First-principles data

We ran ωB97M-V//ωB97X-D3(BJ) on the gas-phase dissociation SbMe2(NCO)⁻ → SbMe(NCO) + CH3⁻ (remark: not checked against measurements) and found that its D(0 K) is 3.01 eV.